Simulation summary

Crystal, Symmetry, Case, Method, Result
Ca2Ag4Sn3Ge, Amm2, -, PBEsol, density of states within about 0.4 eV of the Fermi energy 0.350 states/eV per atom; enthalpy of mixing ΔH_mix from the I4/mmm end members CaAg2Ge2 and CaAg2Sn2 3.386 meV atom⁻¹
PdCu6, R-3m, "neutral Pd vacancy, 28-atom cell", r²SCAN+rVV10, density of states within about 0.4 eV of the Fermi energy 0.293 states/eV per atom